Simulation summary

MoWV₂Si₄ (space group Pmm2) / DFT-PBEsol (remark: without LO-TO splitting) / highest zone-center phonon frequency: 442 cm-1
HfAuCuAl (space group F-43m) / HISS / density of states within about 0.2 eV of the Fermi level: 0.258 states/eV per atom / mean Fermi velocity: 8.963 10⁵ m/s / shear modulus (Hill average): 39.93 GPa / Young's modulus (Hill average): 110.1 GPa / elastic constant C11: 181.3 GPa / elastic constant C12: 135.9 GPa
AlCu₄Mg₃ (space group P4/mmm) / PET-OMat-S (machine-learned potential) / elastic constant C44: 69.33 GPa / Poisson's ratio (Hill average): 0.285 / longitudinal speed of sound in a polycrystal: 5.122 km/s / transverse speed of sound in a polycrystal: 2.810 km/s / elastic Debye temperature: 379.1 K
CuTi₃ (space group Fm-3m) / MACE-MPA-0 (machine-learned potential) (remark: without LO-TO splitting) / highest zone-center phonon frequency: 193 cm-1
InZn₃AgS₅ (space group P1) / DSH / computed band gap: 2.99 eV
InAlN2 (space group R3m), -1.6% biaxial strain in the (10-10) plane / PBEsol+D3 / energy relative to the unstrained cell: 6.239 meV/atom / mean in-plane stress, positive in tension: -4.943 GPa
NbW₂S₃Se₃ (space group Cm) / rev-vdW-DF2 / computed band gap: 0.00 eV
SnGa₄Sb₂Te (space group I-42m), under an applied pressure of 4 GPa / WC+SOC (remark: doubtful: the gap is so narrow that the bands may be crossed or inverted) / computed smallest direct gap: 0.108 eV
NaGeP (space group P3m1) / LDA (VWN) / mean electron effective mass: 0.24 m_e
NiCoRhTi (space group Pmmm) / DFT (r2SCAN) / density: 8.907 g/cm³ / mean distance to the nearest neighbour: 2.594 Å / mean distance from Co to its 12 nearest neighbours: 2.606 Å / mean distance from Ni to its 12 nearest neighbours: 2.606 Å
GaAl₃SrBaO₈ (space group P3) / DFT (r2SCAN) (remark: doubtful) / hole mass (harmonic mean over directions): 2.384 m_e
AlIrF₆ (space group R-3) / DFT-PBEsol (remark: doubtful) / hole mass (harmonic mean over directions): 9.200 m_e
Pt₂V (space group I4/mmm) / r2SCAN+SOC / density of states within about 0.2 eV of the Fermi level: 0.630 states/eV per atom / mean Fermi velocity: 3.315 10⁵ m/s
Cu₂TeI₆ (space group R-3) / r2SCAN+D3(BJ) (remark: doubtful) / hole mass (harmonic mean over directions): 0.652 m_e
PdPtNiHf (space group Pmmm) / SevenNet-l3i5 (machine-learned potential) / volume: 15.3 Å³/atom
NiAgRu₂ (space group P4mm) / DFT-PBEsol (remark: without LO-TO splitting) / highest zone-center phonon frequency: 243 cm-1
GaAgMgCa (space group F-43m) / DFT-PBEsol / phonon-limited resistivity at 300 K: 21.3 μΩ cm
ZnCoHf (space group Cmcm) / MACE-MPA-0 (machine-learned potential) / bulk modulus: 153 GPa
Al₂Ag₂Mg (space group C2/m), under an applied pressure of 4.5 GPa / r2SCAN+rVV10 / density of states within about 0.2 eV of the Fermi level: 0.230 states/eV per atom
NiCoHfSi₂ (space group I-4m2) / hybrid DFT (HSE06) / lowest optical phonon at the zone centre (negative if imaginary): 134.1 cm⁻¹
CoCuW2P4 (space group P-3m1) / rev-vdW-DF2 / density of states within about 0.2 eV of the Fermi level: 0.455 states/eV per atom
Cu₂AgPSe₄ (space group I-42m) / r2SCAN+D4+SOC / formation energy: -0.18 eV/atom
hcp metallic silver (space group P6₃/mmc), +6.75% [0001]/[11-20] shear strain / PET-OMat-S (machine-learned potential) / lowest optical phonon at the zone centre (negative if imaginary): 56.03 cm⁻¹
TiMgBaSe₄ (space group P4/nbm) / DFT (r2SCAN) / static dielectric constant: 7.5